Calculated properties

Within rev-vdW-DF2//r2SCAN+rVV10, H2 adsorbed on a-Si₃N₄ (4.3 NH₂/nm², 4.3 NH/nm²) after the reaction N-H* + MoO₂Br₂ → N-MoO₂Br* + HBr (1.16 nm² cell) (remark: not checked against measurements; one patch of a glass that a learned potential made; the precursor's own reaction is doubtful; the slab has a lower form) is found to have an energy change on adsorption of the intact molecule (negative if bound) of -0.11 eV. Within ωB97M-V/SMD//B3LYP-D4 with 12 explicit outer waters plus a DLPNO-CCSD(T) correction found without them, the formation of [WO₂(C₃H₂O₄)(OH)₂]²⁻(aq) and H⁺(aq) from [WO₂(C₃H₂O₄)(OH)(H₂O)]⁻(aq) (ligand, in any protonation state: malonate) (remark: the same calculation in ωB97M-V/SMD missed its lab check; the method's mean absolute error on like measurements is 1.9 log units) is found to have a pKa value at 25 °C of 5.1. cyclo[CCCHCHCH] adsorbed on Si-terminated C49-TiSi2(021) (axes a < c < b) was studied in optB88-vdW//rev-vdW-DF2 (remark: the same calculation in rev-vdW-DF2 missed its lab check), where its formation energy (reference species: CH₄(g), H₂(g)) equals 5.53 eV. The reaction MoCl5 → MoCl4* + Cl* (opening one of the surface's Si-Si bonds) on Si(100) (2×1) reconstructed surface with every dimer atom capped by one H (1.18 nm² cell, gas at 10 Pa) was studied in transition-state theory on r2SCAN+rVV10 (remark: this method missed its lab check on sticking probabilities; a lower path may exist; with estimated vibrations), where its log10 of the forward prefactor in s⁻¹ at 250 °C, with the adsorbed state as the initial state equals 12.0 and its log k (base 10, k in s⁻¹) for the surface reaction from the adsorbed state at 250 °C equals 1.0.